{"formula": "amorphous InGaZnO4 of low density (4.75 g/cm³)", "case": "O atom (neighbours In at 2.04 Å (which has 4 O), In at 2.13 Å (5 O), In at 2.18 Å (6 O); 3.41 Å from the defect) at an O vacancy (charge +1; the missing O was bonded to 3 In; nearest metals In at 2.1 Å, In at 2.3 Å, In at 2.5 Å, Ga at 3.2 Å and Zn at 3.6 Å)", "xc": "HSE06 on r2SCAN geometries", "remark": "not checked against measurements; a learned potential made the glass; it may ionize in a larger cell; this form is never the stable one in HSE06", "isotropic ¹⁷O hyperfine coupling [MHz]": -61.8, "principal ¹⁷O hyperfine value (smallest in size) [MHz]": -57.2, "principal ¹⁷O hyperfine value (middle in size) [MHz]": -57.5, "principal ¹⁷O hyperfine value (largest in size) [MHz]": -70.9}